Simulation summary

| Formula | Space group | Case | Theory | Result |
|---|---|---|---|---|
| ScN | P6_3/mmc, hexagonal | started as NiAs type | GGA-PBE | G_H 121.0 GPa; polycrystalline Young's modulus (Hill) 298.2 GPa; ΔE relative to the B1 phase 336.6 meV/atom; Voigt-Reuss-Hill Poisson ratio ν_VRH 0.232; speed of sound (longitudinal, polycrystalline) 9.161 km s⁻¹; polycrystalline transverse sound velocity 5.413 km s⁻¹ |
| YNi4Al | P-6m2, hexagonal | - | SevenNet-0 (machine-learned potential) | G_H 59.99 GPa; polycrystalline Young's modulus (Hill) 157.0 GPa; second-order elastic constant C11 200.3 GPa; second-order elastic constant C12 98.51 GPa; second-order elastic constant C13 97.04 GPa; second-order elastic constant C33 247.6 GPa |
| Co4InAlB4 | Cmmm | - | PET-OMat-S (machine-learned potential) | G_H 72.30 GPa; polycrystalline Young's modulus (Hill) 192.6 GPa; Voigt-Reuss-Hill Poisson ratio ν_VRH 0.332; speed of sound (longitudinal, polycrystalline) 6.319 km s⁻¹; polycrystalline transverse sound velocity 3.172 km s⁻¹; Debye temperature Θ_D from the average sound velocity 496.3 K |
| NiAg4 | C2/m, monoclinic | - | SevenNet-0 (machine-learned potential) | G_H 15.27 GPa; polycrystalline Young's modulus (Hill) 43.49 GPa; second-order elastic constant C11 113.7 GPa; second-order elastic constant C12 85.18 GPa; second-order elastic constant C13 90.89 GPa; second-order elastic constant C33 100.6 GPa |
| Cs4HgP2 | R-3m, rhombohedral | - | PET-OMAD-S (machine-learned potential) | G_H 6.23 GPa; polycrystalline Young's modulus (Hill) 16.38 GPa; second-order elastic constant C11 23.33 GPa; second-order elastic constant C12 10.36 GPa; second-order elastic constant C13 8.02 GPa; second-order elastic constant C33 34.76 GPa |
| AgNi | P3m1, trigonal | - | MACE-MPA-0 (machine-learned potential) | G_H 39.68 GPa; polycrystalline Young's modulus (Hill) 106.7 GPa; second-order elastic constant C11 189.0 GPa; second-order elastic constant C12 103.5 GPa; second-order elastic constant C13 66.62 GPa; second-order elastic constant C33 185.2 GPa |
| MgZn4O5 | I-4m2, tetragonal | - | SevenNet-0 (machine-learned potential) | G_H 38.52 GPa; polycrystalline Young's modulus (Hill) 104.9 GPa; second-order elastic constant C11 197.3 GPa; second-order elastic constant C12 67.43 GPa; second-order elastic constant C13 114.2 GPa; second-order elastic constant C33 147.4 GPa |
| GeSnS3Se | P3m1, trigonal | - | PET-OMAD-S+D3(BJ) (machine-learned potential) | G_H 25.92 GPa; polycrystalline Young's modulus (Hill) 65.78 GPa; second-order elastic constant C11 131.3 GPa; second-order elastic constant C12 45.21 GPa; second-order elastic constant C13 24.72 GPa; second-order elastic constant C33 44.34 GPa |